amorphous SiO2 with 4.1 OH per nm², reaction O-H* + Ru(acac)2(CO)2 → O-Ru(acac)(CO)2* + Hacac (Ru(acac)2(CO)2 = bis(acetylacetonato)dicarbonylruthenium) at a full inhibitor layer of bis(dimethylamino)dimethylsilane (bound by SiMe2(NMe2)2 + H* → SiC4H12N* + C2H7N; 2.1 per nm²), less one molecule per cell,, 1.45 nm² cell, gas at 10 Pa by transition-state theory on rev-vdW-DF2//r²SCAN+rVV10 (remark: not checked against measurements; one patch of a glass that a learned potential made; the reference layer relaxed to a lower form; the slab has a lower form; with estimated vibrations) -> Arrhenius activation energy at 250 °C, relative to the adsorbed state 1.84 eV, log10 of the surface reaction rate constant relative to the adsorbed state, k in s⁻¹, T = 250 °C -6.0, log10 of the rate constant of the reverse reaction in s⁻¹ at 250 °C 7.5, E_a,des of the gaseous product at 250 °C (Arrhenius) 0.67 eV, log10 k_des (k_des in s⁻¹) for the gaseous product at 250 °C 12.4, log10 γ (γ = reaction probability per collision) at 250 °C -16.6
amorphous HfO2 with 6.7 OH/nm², reaction C3H9OSi* + H2O → C3H10OSi + OH* at a full inhibitor layer of hexamethyldisilazane (bound by SiMe3(NHSiMe3) + H* → SiC3H9* + SiC3H11N; 2.5 per nm²), in-plane cell area 1.19 nm², pressure of the gas 10 Pa by transition-state theory on rev-vdW-DF2//r²SCAN+rVV10 (remark: r2SCAN+rVV10 missed its lab check on layers' densities and losses; one patch of a glass that a learned potential made) -> Arrhenius activation energy at 250 °C, relative to the adsorbed state 0.88 eV, log10 of the surface reaction rate constant relative to the adsorbed state, k in s⁻¹, T = 250 °C 3.9, log10 of the rate constant of the reverse reaction in s⁻¹ at 250 °C 9.1, E_a,des of the gaseous product at 250 °C (Arrhenius) 0.51 eV, log10 k_des (k_des in s⁻¹) for the gaseous product at 250 °C 12.3, log10 γ (γ = reaction probability per collision) at 250 °C -5.4
bare W(110), reaction HfCp(NMe2)3 → C11H22HfN3* + H* (by C-H scission; HfCp(NMe2)3 = (cyclopentadienyl)tris(dimethylamido)hafnium) at a full inhibitor layer of diethyl sulfide (bound by Et2S → C2H5S* + C2H5*; 2.7 per nm²), less one molecule per cell,, 1.48 nm² cell, gas at 10 Pa by transition-state theory on rev-vdW-DF2//r²SCAN+rVV10 (remark: not checked against measurements; an unconfirmed saddle; the inhibitors move aside, over an unknown barrier; with estimated vibrations) -> Arrhenius activation energy at 250 °C, relative to the adsorbed state 0.30 eV, log10 of the surface reaction rate constant relative to the adsorbed state, k in s⁻¹, T = 250 °C 10.2, log10 of the rate constant of the reverse reaction in s⁻¹ at 250 °C 7.3, log10 γ (γ = reaction probability per collision) at 250 °C -4.1
clean Ru(0001), reaction [C4H10O3P]H* + Ru(EtCp)2 → [C4H10O3P]Ru(EtCp)* + EtCpH (Ru(EtCp)2 = bis(ethylcyclopentadienyl)ruthenium) at a full inhibitor layer of butylphosphonic acid (bound by BuPO3H2 → PC4H10O3* + ½ H2; 5.7 per nm²), in-plane cell area 1.57 nm², pressure of the gas 10 Pa by transition-state theory on rev-vdW-DF2//r²SCAN+rVV10 (remark: not checked against measurements; from a constrained structure, not a true saddle; the reference layer relaxed to a lower form; with estimated vibrations) -> Arrhenius activation energy at 250 °C, relative to the adsorbed state 7.41 eV, log10 of the surface reaction rate constant relative to the adsorbed state, k in s⁻¹, T = 250 °C -58.6, log10 γ (γ = reaction probability per collision) at 250 °C -71.1
a-Si3N4 slab terminated by NH2 (4.3 nm⁻²) and NH (4.3 nm⁻²), reaction [C2H3O2]* + Mo(cht)(CO)3 → [C2H3O2]Mo(cht)(CO)2* + CO (Mo(cht)(CO)3 = tricarbonyl(cycloheptatriene)molybdenum) at a full inhibitor layer of acetic acid (bound by AcOH + NH2* → C2H3O2* + NH3; 4.3 per nm²), in-plane cell area 1.16 nm², pressure of the gas 10 Pa by transition-state theory on optB88-vdW//r²SCAN+rVV10 (remark: not checked against measurements; an unconfirmed saddle; its edge-sharing tetrahedra may be unusually reactive; one patch of a glass that a learned potential made; the slab has a lower form; with estimated vibrations) -> Arrhenius activation energy at 250 °C, relative to the adsorbed state 1.80 eV, log10 of the surface reaction rate constant relative to the adsorbed state, k in s⁻¹, T = 250 °C -4.3, log10 of the rate constant of the reverse reaction in s⁻¹ at 250 °C 8.9, log10 γ (γ = reaction probability per collision) at 250 °C -13.0
amorphous Al2O3 with 7.2 OH/nm², reaction O-H* + MoO2Cl2 → O-MoO2Cl* + HCl at a full inhibitor layer of CF3COOH (bound by CF3COOH + OH* → C2O2F3* + H2O; 3.6 per nm²), less one molecule per cell,, in-plane cell area 1.11 nm², pressure of the gas 10 Pa by transition-state theory on ωB97M-V//r²SCAN+rVV10 (remark: not checked against measurements; one patch of a glass that a learned potential made; the slab has a lower form; with estimated vibrations) -> Arrhenius activation energy at 400 °C, relative to the adsorbed state 0.76 eV, log10 of the surface reaction rate constant relative to the adsorbed state, k in s⁻¹, T = 400 °C 7.5, log10 of the rate constant of the reverse reaction in s⁻¹ at 400 °C 9.3, log10 k_des (k_des in s⁻¹) for the gaseous product at 400 °C 13.1, log10 γ (γ = reaction probability per collision) at 400 °C -2.6
bare Cu(111), reaction Hf(NMe2)4 → C8H23HfN4* + H* (by C-H scission; Hf(NMe2)4 = tetrakis(dimethylamido)hafnium) at a full inhibitor layer of hexanethiol (bound by HexSH → C6H13S* + ½ H2; 6.1 per nm²), less one molecule per cell,, 1.48 nm² cell, gas at 10 Pa by transition-state theory on optB88-vdW//r²SCAN+rVV10 (remark: not checked against measurements; a structure isn't fully relaxed; a surface atom is drawn up, over an unknown barrier; from a constrained structure, not a true saddle; includes a rearrangement of the surface; the inhibitors move aside, over an unknown barrier; with estimated vibrations) -> Arrhenius activation energy at 250 °C, relative to the adsorbed state 2.77 eV, log10 of the surface reaction rate constant relative to the adsorbed state, k in s⁻¹, T = 250 °C -16.8, log10 γ (γ = reaction probability per collision) at 250 °C -29.1
clean (100)-oriented TiN surface, reaction MoCl5 → MoCl4* + Cl* at a full inhibitor layer of butylphosphonic acid (bound by BuPO3H2 → PC4H10O3* + ½ H2; 5.6 per nm²), in-plane cell area 1.78 nm², pressure of the gas 10 Pa by transition-state theory on rev-vdW-DF2//r²SCAN+rVV10 (remark: not checked against measurements; a surface atom is drawn up, over an unknown barrier; from a constrained structure, not a true saddle; the adsorbed precursor is ionized, so this holds only at about one per cell; with estimated vibrations) -> Arrhenius activation energy at 400 °C, relative to the adsorbed state 6.28 eV, log10 of the surface reaction rate constant relative to the adsorbed state, k in s⁻¹, T = 400 °C -36.3